Calculated properties

| Crystal | Space group | Case | Theory | Result |
|---|---|---|---|---|
| NaTlO | P63mc | -0.5% biaxial strain in the (0001) plane | PBEsol+D3(BJ) | calculated smallest direct gap 1.606 eV |
| RuAg3 | Cmmm | - | PET-OMat-S (machine-learned potential) | lowest optical phonon at the zone centre (negative if imaginary) -58.96 cm⁻¹ |